PBEsol ΔSCF on r²SCAN+rVV10 geometries run on amorphous InGaZnO4 with 6.9 OH per nm², surface Ga atom (bonded to 4 O, and to S of the adsorbate; 2.4 Å below the adsorbate-free surface's top heavy atom) beside intact adsorbed EtSH, coverage 0.86 per nm² (remark: its lab check passed, but had no case like this; one small patch, and a learned potential made the glass; the surface is metastable, as it has a lower form) finished: EB(Ga 2p3/2) − EB(substrate Ga 2p3/2) = 0.46 eV
r²SCAN molecular dynamics run on HfO2, recoil event initiated on the oxygen sublattice, monoclinic baddeleyite structure, axes a < b < c, β = 99°, bonded to 4 Hf, 192-atom cell at 0 K, kicked about 3° off the line of one of its bonds, towards that neighbour, 3° from pointing at a bonded neighbour, 53° from the c axis, on a line that passes 0.1 Å from the Hf atom 2.1 Å ahead, one trajectory after a recoil of 35.7 eV (remark: the pseudopotentials are a few % off in the closest collision) finished: recoil atom kinetic energy after 312.71 fs = 0.04 eV, recoil atom kinetic energy after 470.2 fs = 0.01 eV